Calculated properties

Within G0W0@ωB97X-D3(BJ)//ωB97X-D3(BJ), gaseous SiCl2(NEtMe) (name: dichloro(ethylmethylamido)silicon) (remark: not checked against measurements) is found to have an ionisation energy of occupied level 19, counted from the highest, degenerate levels grouped of 20.3 eV, an ionisation energy of occupied level 20, counted from the highest, degenerate levels grouped of 22.3 eV, an ionisation energy of occupied level 21, counted from the highest, degenerate levels grouped of 24.4 eV, an ionisation energy of occupied level 22, counted from the highest, degenerate levels grouped of 25.0 eV, an ionisation energy of occupied level 23, counted from the highest, degenerate levels grouped of 25.5 eV and an ionisation energy of occupied level 24, counted from the highest, degenerate levels grouped of 28.4 eV.

gaseous Ir(hfac)(cod) (name: (1,5-cyclooctadiene)(hexafluoroacetylacetonato)iridium) was studied in G0W0@ωB97X-D3(BJ)//ωB97X-D3(BJ) (remark: not checked against measurements), where its ionisation energy of occupied level 19, counted from the highest, degenerate levels grouped equals 15.5 eV, its ionisation energy of occupied level 20, counted from the highest, degenerate levels grouped equals 15.8 eV, its ionisation energy of occupied level 21, counted from the highest, degenerate levels grouped equals 15.9 eV, its ionisation energy of occupied level 22, counted from the highest, degenerate levels grouped equals 15.9 eV, its ionisation energy of occupied level 23, counted from the highest, degenerate levels grouped equals 16.7 eV and its ionisation energy of occupied level 24, counted from the highest, degenerate levels grouped equals 16.8 eV.

Within G0W0@ωB97X-D3(BJ)//ωB97X-D3(BJ), gaseous Mo(NtBu)2(NMe2)2 (name: bis(tert-butylimido)bis(dimethylamido)molybdenum) (remark: not checked against measurements) is found to have an ionisation energy of occupied level 19, counted from the highest, degenerate levels grouped of 15.5 eV, an ionisation energy of occupied level 20, counted from the highest, degenerate levels grouped of 17.4 eV, an ionisation energy of occupied level 21, counted from the highest, degenerate levels grouped of 19.6 eV, an ionisation energy of occupied level 22, counted from the highest, degenerate levels grouped of 22.3 eV, an ionisation energy of occupied level 23, counted from the highest, degenerate levels grouped of 22.4 eV and an ionisation energy of occupied level 24, counted from the highest, degenerate levels grouped of 26.3 eV.

Within G0W0@ωB97X-D3(BJ)//ωB97X-D3(BJ), gaseous Cu(acac)(N2) (name: (acetylacetonato)(dinitrogen)copper) (remark: not checked against measurements) is found to have an ionisation energy of occupied level 19, counted from the highest, degenerate levels grouped of 17.3 eV, an ionisation energy of occupied level 20, counted from the highest, degenerate levels grouped of 18.9 eV, an ionisation energy of occupied level 21, counted from the highest, degenerate levels grouped of 20.6 eV, an ionisation energy of occupied level 22, counted from the highest, degenerate levels grouped of 22.2 eV, an ionisation energy of occupied level 23, counted from the highest, degenerate levels grouped of 23.6 eV and an ionisation energy of occupied level 24, counted from the highest, degenerate levels grouped of 24.3 eV.